Calculated properties

ZnEt2 adsorbed on 4H-SiC(0001), with one OH on each top Si atom, coverage 0.56 per nm², intact by r²SCAN+rVV10 (remark: not checked against measurements; an idealized termination) -> adsorption energy (negative if bound) -0.51 eV
AlMe2Cl adsorbed on GaN(0001), with three F for every four top Ga atoms, molecular adsorbate, areal density 0.95 nm⁻² by rev-vdW-DF2//r²SCAN+rVV10 (remark: not checked against measurements; the slab has an unscreened polarization field; counts from the monomer, though the vapour can be largely dimers; at best metastable, as a reacted form is lower in r2SCAN+rVV10; a bond of the surface opens) -> adsorption energy (negative if bound) -2.76 eV
TeEt2 adsorbed on bare Cu(111), molecular adsorbate, areal density 1.14 nm⁻² by r²SCAN+rVV10 (remark: this method missed its lab check) -> adsorption energy (negative if bound) -1.56 eV
SiI2 adsorbed on Mo(111) by r²SCAN+rVV10//rev-vdW-DF2 (remark: the same calculation in rev-vdW-DF2 missed its lab check) -> adsorption energy (negative if bound) -4.55 eV, formation energy (against HI(g), SiH4(g) and H2(g)) -4.37 eV
Rh(acac)(CO)2 on Rh(211), acac: acetylacetonate by optB88-vdW//rev-vdW-DF2 (remark: the same calculation in rev-vdW-DF2 missed its lab check; some starts fell apart, so it may be short-lived) -> adsorption energy (negative if bound) -4.07 eV, formation energy (against Rh(s), CH4(g), H2O(g) and H2(g)) 5.28 eV
CH3C(CH2)NH2/NiSi2(111) (Si-terminated) by rev-vdW-DF2 (remark: this method missed its lab check) -> adsorption energy (negative if bound) -1.14 eV, formation energy (against CH4(g), NH3(g) and H2(g)) 2.10 eV
atomic F on the hydroxylated (001) face of monoclinic ZrO2, 7.5 bridging OH per nm², surface coverage 0.93 /nm² by ωB97M-V//r²SCAN+rVV10 (remark: not checked against measurements; a bond of the surface opens) -> adsorption energy (negative if bound) -2.27 eV, adsorption energy (against half a free F2 molecule) -1.45 eV
AlCl/RhAl(110) with mixed Al/Rh termination by RPBE//rev-vdW-DF2 (remark: the same calculation in rev-vdW-DF2 missed its lab check) -> adsorption energy (negative if bound) -2.67 eV, formation energy (against Al(s), HCl(g) and H2(g)) -2.33 eV
aniline adsorbed on α-cristobalite SiO2(101) with 4.9 single silanols per nm², coverage 0.61 per nm², intact by ωB97M-V//r²SCAN+rVV10 (remark: the same calculation in r2SCAN+rVV10 missed its lab check) -> adsorption energy (negative if bound) -0.86 eV
BuPO3H2 adsorbed on amorphous Al2O3 with 7.2 OH per nm², molecular adsorbate, areal density 0.45 nm⁻² by rev-vdW-DF2//r²SCAN+rVV10 (remark: not checked against measurements; one small patch, and a learned potential made the glass; the surface is metastable, as it has a lower form) -> adsorption energy (negative if bound) -2.39 eV
WF6 adsorbate on hydroxylated monoclinic HfO2(-111) with surface densities of 2.3 nm⁻² terminal OH, 2.3 nm⁻² bridging OH and 2.3 nm⁻² H2O, molecular adsorbate, areal density 0.76 nm⁻² by r²SCAN+rVV10 (remark: not checked against measurements; a bond of the surface opens) -> adsorption energy (negative if bound) -2.77 eV
SiCl4 on the SrO-terminated, hydroxylated tetragonal SrTiO3(001) surface (3.3 nm⁻² OH bridging two Sr atoms, 3.3 nm⁻² lattice OH), molecular adsorbate, areal density 0.83 nm⁻² by RPBE-D3//r²SCAN+rVV10 (remark: not checked against measurements; the real surface's reconstruction is left out; the surface is metastable, as it has a lower form; at best metastable, as a reacted form is lower in r2SCAN+rVV10; a bond of the surface opens) -> adsorption energy (negative if bound) -2.25 eV
SiH3Cl adsorbed on Si-terminated C49-TiSi2(021) (axes a < c < b) by r²SCAN+rVV10//rev-vdW-DF2 (remark: the same calculation in rev-vdW-DF2 missed its lab check) -> adsorption energy (negative if bound) -0.40 eV, formation energy (against SiH4(g), HCl(g) and H2(g)) -1.19 eV
H2S on clean Cu2O(111), molecular adsorbate, areal density 0.81 nm⁻² by HSE06-D3//r²SCAN+rVV10 (remark: not checked against measurements; distant slab atoms move, so it may depend on the cell's size; the surface is metastable, as it has a lower form) -> adsorption energy (negative if bound) -1.35 eV
Co(CH2CHCH2)(CO)3/CoSi2(110) with mixed Co/Si termination by optB88-vdW//rev-vdW-DF2 (remark: the same calculation in rev-vdW-DF2 missed its lab check) -> adsorption energy (negative if bound) -0.67 eV, formation energy (against Co(s), CH4(g), H2O(g) and H2(g)) 8.06 eV
MeNH2 adsorbed on Si(100)-(2×1), with one OH and one H on each dimer, and every OH on the same side of the row, molecular adsorbate, areal density 0.85 nm⁻² by ωB97M-V//r²SCAN+rVV10 (remark: not checked against measurements) -> adsorption energy (negative if bound) -0.72 eV
CF3COOH on (2×1) Si0.5Ge0.5(100) with the dimer dangling bonds saturated by hydrogen, one H per dimer atom, molecular adsorbate, areal density 0.82 nm⁻² by RPBE-D3//r²SCAN+rVV10 (remark: not checked against measurements; one random arrangement of the alloy; at best metastable, as a reacted form is lower in r2SCAN+rVV10) -> adsorption energy (negative if bound) -0.25 eV
TiF4 adsorbed on Al-terminated γ-TiAl(110) by r²SCAN+rVV10//rev-vdW-DF2 (remark: the same calculation in rev-vdW-DF2 missed its lab check; the slab's lower magnetic state isn't used) -> adsorption energy (negative if bound) -2.90 eV, formation energy (against Ti(s), HF(g) and H2(g)) -8.84 eV
atomic N adsorbed on fluorinated bixbyite Y2O3(111), with 3.1 bridging F per nm², surface coverage 0.52 /nm² by r²SCAN+rVV10 (remark: not checked against measurements; a bond of the surface opens) -> adsorption energy (negative if bound) -1.87 eV, adsorption energy (against half a free N2 molecule) 2.93 eV
SiH3(NMe2) adsorbed on a free monolayer of MoS2, with one top S in 16 missing, molecular adsorbate, areal density 0.72 nm⁻² by r²SCAN+rVV10 (remark: not checked against measurements) -> adsorption energy (negative if bound) -0.47 eV
N2O adsorbed on bare rutile SnO2(110), coverage 0.78 per nm², intact by rev-vdW-DF2//r²SCAN+rVV10 (remark: depends on the slab's thickness) -> adsorption energy (negative if bound) -0.48 eV
SiMe2(NMe2)2 adsorbed on bare anatase TiO2(101), molecular adsorbate, areal density 0.86 nm⁻² by rev-vdW-DF2//r²SCAN+rVV10 (remark: not checked against measurements) -> adsorption energy (negative if bound) -1.27 eV
RuO4/a-InGaZnO4 with 6.9 surface OH groups per nm², molecular adsorbate, areal density 0.86 nm⁻² by HSE06-D3//r²SCAN+rVV10 (remark: not checked against measurements; one small patch, and a learned potential made the glass; the surface is metastable, as it has a lower form) -> adsorption energy (negative if bound) -0.83 eV
atomic H adsorbed on TiN(111), with a full layer of O in the places of the next N, and H on one O in three, surface coverage 1.08 /nm² by RPBE (remark: not checked against measurements; an idealized termination; at best metastable, as a reacted form is lower in r2SCAN+rVV10) -> adsorption energy (negative if bound) -1.70 eV, adsorption energy (against half a free H2 molecule) 0.59 eV